We ran DD-PBE0 on HSE06 geometries on a N–Sn defect pair (N_O–Sn_In) in c-In2O3 (charge +1, spin 1/2, on the In site with 6 O at a mean 2.18 Å, about C1 symmetry, nucleus: In with 5 O at 2.13 to 2.33 Å and 1 N at 2.22 Å, 2.22 Å from the atom with the most spin) (remark: the isotropic part lacks core polarization) and found that its isotropic hyperfine coupling constant a_iso for ¹¹⁵In is -140 MHz and its b(¹¹⁵In) (A∥ = a + 2b) is -3.27 MHz.
We ran r²SCAN ΔSCF on an O atom (neighbours Zn at 2.02 Å (which has 4 O), In at 2.17 Å (5 O), In at 2.20 Å (5 O), In at 2.43 Å (6 O)) in a-In-Zn-O (cation ratio In:Zn = 2:1) (quenched structure 4, no defects) (remark: not checked against measurements; a learned potential made the glass) and found that its O 1s core-level binding energy shift relative to the O average in the defect-free film is -0.35 eV.
When cleavage through a sheet of interstitial H in the (111) plane of Rh (Fm-3m) (15.99 H per nm² or 1 per primitive cell of the plane, neutral cell, cut between atomic planes 2.19 Å apart) is calculated with RPBE on rescaled r²SCAN geometries (remark: not checked against measurements), the change in rigid work of separation per H atom relative to the pure crystal is -0.50 eV, the peak cohesive stress in unrelaxed cleavage, approximated by the stress at r2SCAN's peak-stress opening is 23.2 GPa and the relative shift of the maximum traction from the pure-crystal value, estimated at the opening of maximum traction in r2SCAN is -21.5 %.
We ran rev-vdW-DF2 on an ordered monolayer of the sulfonic acid C8H18O3S (R-SO3H → RSO3* + ½ H2, R = octyl) on clean Al(111) single-crystal surface (3.63 molecules per square nanometre, with 1 in the computational cell) (remark: not checked against measurements; a thicker slab binds a little more weakly) and found that its per-molecule reaction energy ΔE_r (from the uncoated surface and gaseous reactant, ΔE_r < 0 favorable) is -2.75 eV and its monolayer formation energy per unit area from the uncoated surface and the gas (negative if favourable) is -10.0 eV/nm².
We ran HSE06 on r²SCAN geometries on a Ga atom (bonded to 4 O; 3.43 Å from the defect) (the lower in coupling of 2 such) at an O vacancy with one H 2.4 Å away (charge -1; as H on metal; the missing O was bonded to 4 Ga; the metals nearest to the vacant site are Ga at 1.2 Å, Ga at 1.5 Å, Ga at 3.2 Å, Ga at 3.4 Å and Ga at 3.4 Å) in Ga2O3 in the amorphous state (remark: such values missed their lab check; a learned potential made the glass; metals trap two of the electrons) and found that its ⁷¹Ga quadrupole coupling constant (C_Q) is -26.7 MHz.
We ran PBEsol on HSE06 geometries on a F–Ti defect pair (F_O–Ti_Hf) in baddeleyite-type HfO2 (charge -1, spin 1, on the O site with 3 Hf at a mean 2.08 Å, about C1 symmetry, nucleus: Ti with 6 O at 2.13 to 2.34 Å and 1 F at 2.22 Å, part of the defect and with the most spin) (remark: transition-metal guests' couplings missed their lab check; the orbital term is left out, and may be large) and found that its axial component of the ⁴⁷Ti hyperfine tensor, (A∥ − a_iso)/2 is -3.09 MHz.
We ran r2SCAN on a vacancy of P in zinc-blende GaP (F-43m) (net spin 1 μB at charge +2 and 0 μB at charge +1) (remark: one charge is never the lowest (negative U); other motions may carry the capture; one charge would lose its carrier to a band; from an extrapolated curve; such barriers missed their lab check, and real ones can be far lower) and found that its non-radiative electron-capture barrier by Marcus theory, starting from charge state +2 is 0.99 eV.
We ran PBE0-D3(BJ)//ωB97X-D3(BJ) on the gas-phase dissociative ionization e⁻ + SbCl2(NHtBu) → SbCl(NHtBu)⁺ + Cl + 2 e⁻ (remark: not checked against measurements) and found that its reaction threshold energy from thermochemistry at 0 K is 10.24 eV.
We ran DD-PBE0 on HSE06 geometries on a Ti–Zr defect pair (Ti_Al–Zr_Al) in AlN (charge +1, spin 1/2, about Cs symmetry, nucleus: Zr with 5 N at 2.03 to 2.87 Å, part of the defect, 3.12 Å from the atom with the most spin) (remark: hardly checked against measurements for such a metal; the isotropic part is numerically unsure by about 3 MHz; the isotropic part lacks core polarization) and found that its isotropic hyperfine parameter a for zirconium-91 is 10.1 MHz.
We ran LAK on r²SCAN geometries on a Ga atom (bonded to 4 O; 2.70 Å from the defect) at interstitial H (charge -1; as a hydroxyl; nearest metals Ga at 2.3 Å, Zn at 2.6 Å, In at 2.7 Å, Ga at 2.7 Å and Ga at 3.0 Å) in amorphous In-Ga-Zn-O (In:Ga:Zn = 3:2:1) (remark: such values missed their lab check; a learned potential made the glass; it may ionize in a larger cell; metals trap two of the electrons, and in HSE06 such forms are almost never as stable as charge +1; the sign means little, as η is near 1) and found that its ⁷¹Ga quadrupole coupling constant (C_Q) is 14.3 MHz.
We ran ωB97M-V//ωB97X-D3(BJ) on the gas-phase ligand exchange TaH3Cp2 + AlH3 → TaH4Cp + AlH2Cp (remark: not checked against measurements) and found that its Δ_rH(298 K) is 182.8 kJ mol⁻¹, its ΔG of reaction at 100 °C and 1 bar is 156.5 kJ mol⁻¹, its ΔG of reaction at 200 °C and 1 bar is 149.5 kJ mol⁻¹, its ΔG of reaction at 300 °C and 1 bar is 142.5 kJ mol⁻¹ and its ΔG of reaction at 400 °C and 1 bar is 135.4 kJ mol⁻¹.
We ran r2SCAN on an O atom (neighbours Ga at 1.85 Å (which has 4 O), Ga at 1.85 Å (5 O), In at 2.12 Å (3 O); 4.66 Å from the defect) at an O vacancy holding one H (charge 0; as H on metal; the missing O was bonded to 1 In and 2 Ga; nearest metals Ga at 1.8 Å, Ga at 2.0 Å, In at 2.5 Å, In at 2.6 Å and Ga at 3.5 Å) in amorphous In-Ga-Zn-O (In:Ga:Zn = 2:3:1) (remark: not checked against measurements; a learned potential made the glass; it may ionize in a larger cell; this form is never the stable one in HSE06) and found that its ¹⁷O Fermi contact term is -82.0 MHz, its oxygen-17 principal hyperfine parameter A of smallest magnitude is -74.0 MHz, its intermediate-magnitude ¹⁷O A-tensor principal component is -74.0 MHz and its ¹⁷O HFC tensor principal value of greatest magnitude is -97.0 MHz.